HSE06 on r2SCAN geometries gives an O atom (bonded to 3 Zn; 3.36 Å from the defect) at an O vacancy (charge 0; the missing O was bonded to 1 In and 3 Zn; nearest metals Zn at 1.5 Å, Zn at 1.7 Å, In at 1.9 Å, Zn at 2.5 Å and Zn at 3.6 Å) in a-In–Ga–Zn–O with cation ratio In:Ga:Zn = 1:1:4 (remark: such values missed their lab check; a learned potential made the glass) a ¹⁷O quadrupolar coupling constant C_Q of 3.97 MHz.
r²SCAN gives an O atom (bonded to 1 In, 1 Ga and 1 Zn at 1.84 to 2.07 Å) in amorphous InGaZnO4 of low density (5.53 g/cm³) (defect-free, quenched sample 2) (remark: such values missed their lab check; a learned potential made the glass) a ¹⁷O quadrupolar coupling constant C_Q of 4.23 MHz and an EFG tensor asymmetry of 0.43.
LAK on r2SCAN geometries gives an O atom (bonded to 1 In and 3 Zn; 3.92 Å from the defect) at interstitial H (charge +1; as a hydroxyl; nearest metals Ga at 2.4 Å, Zn at 2.4 Å, Zn at 2.6 Å, Ga at 3.2 Å and Zn at 3.4 Å) in a-In–Ga–Zn–O with cation ratio In:Ga:Zn = 1:3:6 (remark: such values missed their lab check; a learned potential made the glass) a ¹⁷O quadrupolar coupling constant C_Q of 3.20 MHz.
HSE06 on r2SCAN geometries gives an O atom (bonded to 1 In, 1 Ga and 1 Zn; 3.93 Å from the defect) at an O vacancy (charge +2; the missing O was bonded to 1 In, 2 Ga and 1 Zn; nearest metals Ga at 2.1 Å, Ga at 2.2 Å, In at 2.7 Å, Ga at 3.0 Å and Zn at 3.1 Å) in a-In–Ga–Zn–O with cation ratio In:Ga:Zn = 2:1:1 (remark: such values missed their lab check; a learned potential made the glass; includes a lasting rearrangement of the glass) a ¹⁷O quadrupolar coupling constant C_Q of 4.75 MHz.